| compound | space group | case | theory | remark | result |
|---|---|---|---|---|---|
| ζ′-Au5Sn | - | rhodium atom occupying a tin lattice site, substituted fraction x = 1/4 | r2SCAN | - | lattice constant a 5.075 Å; lattice constant c 14.52 Å; mean distance from the doped site to its 12 nearest neighbours 2.885 Å; change in volume per atom -2.124 % |
| CaAu6Si2 | #123 | neutral silicon vacancy, 36-atom simulation cell, with respect to the elemental phases | PET-MAD-S 1.6 (machine-learned potential) | - | formation energy 1.26 eV |
| Au3In3S3TeSe2 | #8 | - | r2SCAN | doubtful: this method may have relaxed the cell to another structure than the given one | volume 28.1 Å³/atom |
| ZrS2 | - | vanadium atom occupying a zirconium lattice site in a sheet, x_V = 25% | MS2 | - | work function 6.40 eV |
| BaRh6Ge4 | #187 | neutral rhodium vacancy (12-fold site), 33 atoms/cell | PBEsol | - | density of states within about 0.4 eV of the Fermi level 0.414 states/eV per atom |
| (100) Ti2Te3 surface | #12 | 12.0 Å thick | PBEsol | - | density of states within about 0.2 eV of the Fermi level 0.853 states/eV per atom |
| WMoS2Se2 | - | nitrogen atom occupying a sulfur lattice site (next to 2 Mo and 1 W) in a sheet, substituted fraction x = 1/12 | PBEsol | - | net spin moment of the cell 1 μB; largest spin moment on one atom 0.213 μB |
| Hf4IrAs | #124 | - | HSE06 | - | density of states within about 0.4 eV of the Fermi level 0.632 states/eV per atom |
| In2AlBSb4 | #38 | - | r2SCAN | - | lattice constant a 4.317 Å; lattice constant b 8.656 Å; lattice constant c 12.48 Å; density 5.373 g/cm³; mean distance to the nearest neighbour 2.541 Å; mean distance from Sb to its nearest neighbour 2.465 Å |
| B5As3Sb2 | C2 | (100) surface, 15.7 Å film | HSE06 | - | computed band gap 0.81 eV |
| TiTaNi2Si4 | Pmm2 | - | optB86b-vdW | - | formation energy -0.39 eV/atom |
| LaSb2 | P4/nmm | (100) surface, 13.6 Å film | N12 | - | surface energy 0.39 J/m2 |
| Fe2Pd8Au | C2/m | (100) surface, 13.2 Å film | HSE12 | doubtful: it includes the strain energy of another functional's geometry | surface energy 1.69 J/m2 |
| In7GaSe6S2 | #1 | - | HISS | - | computed widest gap near the Fermi level 1.628 eV; computed gap between filled and empty levels 1.628 eV |
| Hf2TaS2Se4 | P3m1 | - | rVV10 | - | density of states within about 0.4 eV of the Fermi level 0.300 states/eV per atom |
| MgCdHgS3 | #156 | aluminum atom occupying a mercury lattice site (site 2 of 2), substituted fraction x = 1/6 | PBEsol | doubtful: the moment doesn't fit the electron count, so bands are partly filled on this k-mesh | computed widest gap near the Fermi level 0.437 eV; computed gap between filled and empty levels 0.000 eV |